* ScTe (P63/mmc), In substituting for Sc, 1 in 16: PET-MAD-S 1.6 (machine-learned potential) substitution energy 2.01 eV
* Au5Zn2(001) surface (C2/c, monoclinic), film 11.0 angstroms in thickness: DFT-r2SCAN mean nearest-neighbour distance 2.616 Å, slab thickness d between the centres of the outermost atoms 9.381 Å, shortest nearest-neighbor distance 2.541 Å
* orthorhombic perovskite KNbO3, point defect Nb_K^{0}, 30-atom simulation cell: DFT-PBEsol (remark: doubtful) total magnetic moment per cell 0.233 μB, largest single-site spin moment (m_max) 0.097 μB
* Fe2Pt (Fd-3m), neutral Fe-on-Pt antisite, 24-atom cell, Pt-rich: PET-OMat-S (machine-learned potential) energy of formation 0.80 eV
* ZnSb2(100) surface (P21/c, monoclinic), film 9.8 angstroms in thickness: HSEsol+SOC electron affinity 3.56 eV
* HfNi7Mn8 (Cmmm, orthorhombic), intermediate pair: MACE-MPA-0 (machine-learned potential) pair interaction energy (negative = attractive) -0.156 eV
* PdF4, slab cut parallel to the (100) plane, approximately 12 Å thick, with Cl on the outermost F sites: DFT-PBEsol electron affinity 7.84 eV
* Ta2WMo6 (C2/m): PET-OMAD-S (machine-learned potential) incompressibility 247 GPa
* Hf5Sb4 (I4/m, tetragonal): DFT-r2SCAN length of lattice vector a 10.93 Å, lattice parameter c 3.790 Å, mass density 10.12 g/cm^3, mean nearest-neighbour distance 2.916 Å, average distance between Hf and its 12 nearest neighbours 3.218 Å
* La3Zn2Sn2 (Immm, orthorhombic), point defect Vac_Sn^{0}, pure-element reservoirs, 35-atom supercell: DFT-PBEsol energy of formation 3.03 eV
* RbCuC2(110) surface (P4/mmm, tetragonal), film 12.6 angstroms in thickness: TASK electron affinity 1.57 eV
* D022 VAl3 (I4/mmm, tetragonal), point defect Rh_Al (site 2 of 2), 1 of 27 replaced: r2SCAN+SOC mean density of states in a window of roughly ±0.4 eV centred on EF 0.457 states/eV per atom
* La2ScAlO6 (R3, rhombohedral), point defect Al_i^{0}, 30-atom simulation cell: DFT-HSE06 (remark: doubtful) total magnetic moment per cell 0.500 μB, largest single-site spin moment (m_max) 0.127 μB
* AlNbO4 (P2, monoclinic), point defect P_O (site 4 of 6), 1 of 24 replaced: DFT-r2SCAN (remark: doubtful: differences from other cells or methods may come from unequal k-meshes, smearings or other settings) largest single-site spin moment (m_max) 0.473 μB
* Ge8S3Se4Te (Pm, monoclinic): DD-PBE0+SOC computed largest energy gap near the Fermi level 1.146 eV, computed E_gap (HOMO-LUMO) 1.146 eV
* Na3PSe4 (R3m): DFT-r2SCAN length of lattice vector a 10.34 Å, lattice parameter c 25.34 Å
* TeAsI (P21/m): rVV10 harmonic mean of the directional hole effective masses 0.484 mₑ, Hill shear modulus 10.98 GPa, E_Hill 28.51 GPa, polycrystalline Poisson's ratio ν (Hill average) 0.299
* CsRbAuP (Ama2, orthorhombic): DFT-r2SCAN length of lattice vector a 6.596 Å, unit-cell edge length b 7.627 Å, lattice parameter c 10.63 Å, mass density 5.545 g/cm^3, mean nearest-neighbour distance 2.977 Å, shortest nearest-neighbor distance 2.401 Å
* Ag2RhCl6 (R-3, rhombohedral), two-dimensional (2D) nanosheet, 1-layer-thick film: r2SCAN+D3(BJ)-ATM+SOC mean density of states in a window of roughly ±0.2 eV centred on EF 1.306 states/eV per atom
* Pt2SSe (P-4m2, tetragonal), point defect O_S, 1 of 8 replaced: DFT-HSE06 substitution energy 1.22 eV
* HfZr3Se6Te2 (P3m1), neutral Se vacancy (site 2 of 6), 36-atom cell, from the pure elements: DFT-r2SCAN (remark: doubtful: it includes the strain energy of another functional's geometry) energy of formation 4.03 eV
* double perovskite Ba2YSbO6: HSE12 computed largest energy gap near the Fermi level 6.183 eV, computed E_gap (HOMO-LUMO) 6.183 eV
* A15 Mo3Al, point defect Bi_Mo, with 8.33% bismuth: DFT-PBEsol mean density of states in a window of roughly ±0.4 eV centred on EF 0.649 states/eV per atom
* ZrI2Cl (Ama2, orthorhombic): MS-PBEl mean density of states in a window of roughly ±0.4 eV centred on EF 0.454 states/eV per atom
* HfWSi (Pnma, orthorhombic), point defect As_Si, 1 of 8 replaced: DFT-r2SCAN substitution energy 0.47 eV
* MgCdCuZn3O6 (P3): r2SCAN+D3(BJ) mean density of states in a window of roughly ±0.4 eV centred on EF 0.255 states/eV per atom, spin polarization near the Fermi level -97.08 %, largest single-site spin moment (m_max) 0.646 μB, excess enthalpy over a mechanical mixture of P31m MgCd2Zn3O6 and P31m MgCu2Zn3O6 14.46 meV/atom
* Al5PSb4 (Cm), S substituting for P, 1 in 5: DFT (LDA) (remark: doubtful: it includes the strain energy of another functional's geometry) substitution energy -0.04 eV
* beta-WB(100) surface, film 7.9 angstroms in thickness: DFT (LDA) work function Φ 4.73 eV
* Al4C2SSe (I-4, tetragonal), point defect Sb_Se, 1 of 8 replaced: HSE12 computed largest energy gap near the Fermi level 0.905 eV, computed E_gap (HOMO-LUMO) 0.857 eV, total magnetic moment per cell 1 μB, largest single-site spin moment (m_max) 0.272 μB
* Mn2GeBr6 (C2/m, monoclinic), two-dimensional (2D) nanosheet, 2 layers thick: rMS-RPBEl net spin moment 1.11 μ_B/atom
* In3Ga3Se4Te2 (Cm, monoclinic): DFT (LDA) effective mass of electrons 0.08 mₑ
* HgSnBi2, (11-20) film, about 9 Å thick ({110} on the underlying cubic axes), with Mg for the outermost Hg: DFT-HSE06 work function Φ 4.21 eV